First-principles data

With PBE0-D3(BJ), we obtain for the gas-phase reaction COF2 → COF + F a ΔH_diss(298 K) of the bond of 503.3 kJ/mol and a ΔS_rxn at 298 K and 1 bar of 149 J/(mol K).
With HSE06 ΔSCF on r2SCAN geometries, we obtain for an O atom (of a hydroxyl; neighbours In at 2.30 Å (which has 6 O), In at 2.33 Å (5 O), In at 2.33 Å (5 O); H at 0.971 Å; 0.97 Å from the defect) at interstitial H (charge -1; as a hydroxyl; nearest metals Zn at 2.5 Å, In at 2.7 Å, In at 2.7 Å, In at 2.9 Å and Ga at 3.1 Å) in non-crystalline In–Ga–Zn oxide with [In]:[Ga]:[Zn] = 4:2:3 (remark: a learned potential made the glass; it may ionize in a larger cell; metals trap two of the electrons, and in HSE06 such forms are almost never as stable as charge +1; without the cell's charged background, about 0.2 eV higher per unit of positive charge) an EB(O 1s) − ⟨EB(O 1s, defect-free film)⟩ of 1.03 eV.
With HSE06 band edges on the r2SCAN+rVV10 line-up, we obtain for an MFM capacitor at 0 V (ferroelectric: tetragonal P4mm PbTiO3 (001), both electrodes: Pt (001)) (25 cation planes thick, ending in TiO2, fcc Pt strained to fit the film, abrupt single-domain model) (remark: this method missed its lab check) an n-type Schottky barrier with polarisation pointing away from the interface of 1.36 eV, a φBn at the interface where P points from the film into the electrode of 0.92 eV, a φBp at the interface where P points from the electrode into the film of 1.57 eV and a Schottky barrier for holes ΦBp (P toward the contact) of 2.02 eV.
Calculations on an O atom (of a hydroxyl; neighbours Ga at 1.93 Å (which has 4 O), In at 2.13 Å (5 O); H at 1.000 Å; 1.0 Å from the defect) at interstitial H (charge -1; as a hydroxyl; nearest metals Ga at 2.4 Å, In at 2.5 Å, Zn at 2.7 Å, In at 2.9 Å and In at 3.0 Å) in amorphous InGaZnO4 of low density (4.75 g/cm³) with HSE06 on r2SCAN geometries (remark: such values missed their lab check; a learned potential made the glass; metals trap two of the electrons, and in HSE06 such forms are almost never as stable as charge +1) yield a nuclear quadrupole coupling constant C_Q of ¹⁷O of -4.14 MHz and an asymmetry parameter of the nuclear quadrupole interaction of 0.66.
With r2SCAN with HSE06 band edges, we obtain for Hg on Ga's site in wurtzite GaN (P63mc) (in the growth that favours it most, with chemical potentials relative to the elements of 0 eV for Hg and -0.27 eV for Ga) (remark: not converged with the cell's size; not checked against measurements) a charge-state 0 formation energy (EF at the VB maximum) of 5.35 eV, a charge-state -1 formation energy (EF at the VB maximum) of 6.29 eV and an E_form (EF at midgap) of 4.68 eV.
With r2SCAN+rVV10, we obtain for an inhibitor layer of benzaldehyde (bound by benzaldehyde + H* → C7H7O*) on amorphous Si3N4 with 4.3 NH2 and 4.3 NH per nm² (1.16 nm² cell, 0.9 molecules per nm²) (remark: one patch of a glass that a learned potential made; the slab has a lower form; this layer may not form) an average length of the C–N bonds anchoring the molecules to the surface of 1.45 angstrom, a mean Bader charge of the largest adsorbed fragment of a molecule of 0.31 e and a difference in cell dipole moment, inhibited minus uninhibited surface (positive if its positive end points outward) of -0.39 e Å.
Calculations on the Si–N scission reaction between F⁻ and a water-solvated silicon nitride cluster (Si(OH)3-NH2) (2 additional explicit water molecules, 1 M etchant, associative pathway, not the lowest path found) with ωB97M-V/SMD//B3LYP-D4 (remark: this method missed its lab check; ωB97M-V's Si-N barriers are far below those from measured etch rates) yield an overall free-energy barrier ΔG‡ (25 °C, largest climb from the reactants or any earlier minimum) of 35.4 kJ/mol.
With ωB97M-V//r2SCAN+rVV10, we obtain for the reaction Ni(en)* + 2 Cl* → Ni vacancy + NiCl2(en)(g) (en = ethylenediamine) at a top Ni atom (originally bonded to 5 Cl) on NiCl2(10-14) facet (1.44 nm² surface cell) (remark: not checked against measurements) an E_des of the etch product of 3.35 eV.
With transition-state theory on r2SCAN+rVV10, we obtain for tetrakis(dimethylamido)zirconium adsorbed on a full inhibitor layer of bis(dimethylamino)dimethylsilane (bound by SiMe2(NMe2)2 + H* → SiC4H12N* + C2H7N; 2.1 per nm²), less one molecule per cell, on amorphous SiO2 with 4.1 OH per nm² (1.45 nm² cell) (remark: not checked against measurements; one patch of a glass that a learned potential made; the reference layer relaxed to a lower form; the slab has a lower form; with estimated vibrations) an Arrhenius activation energy of molecular desorption at 250 °C of 0.66 eV, a base-10 logarithm of the Arrhenius A factor for non-dissociative desorption in s⁻¹ at 250 °C of 19.0, a decadic logarithm of the molecular desorption rate constant in s⁻¹ at 150 °C of 11.1 and a decadic logarithm of the molecular desorption rate constant in s⁻¹ at 250 °C of 12.6.
Calculations on Sn(NMe2)4 adsorbed on hydroxylated hexagonal La2O3(0001), with 10.0 OH per nm² (associative (non-dissociative) adsorption at 0.83 nm⁻²) with RPBE-D3//r2SCAN+rVV10 (remark: not checked against measurements; one of several forms of this termination; the surface is metastable, as it has a lower form; a bond of the surface opens) yield an adsorption energy (negative if bound) of -1.12 eV.
Calculations on Se impurity at the Σ9 (221)[1-10] symmetric tilt grain boundary in face-centered cubic Cu (substitutional at the most compressed Cu site, one solute per 0.77 nm²) with r2SCAN (remark: this method missed its lab check) yield a segregation energy ΔE_seg from a bulk Cu substitutional site (negative if bound) of 0.11 eV.
With scalar-relativistic r2SCAN, we obtain for an isolated pair of neutral O and Ru atoms (lowest electronic state found, relative to the separate atoms) (remark: not checked against measurements) a pair potential V(r) at r = 0.15 Å of 11501.8 eV, a pair potential V(r) at r = 0.2 Å of 6731.4 eV, a pair potential V(r) at r = 0.25 Å of 4205.0 eV, a pair potential V(r) at r = 0.3 Å of 2739.2 eV, a pair potential V(r) at r = 0.35 Å of 1859.9 eV and a pair potential V(r) at r = 0.4 Å of 1312.9 eV.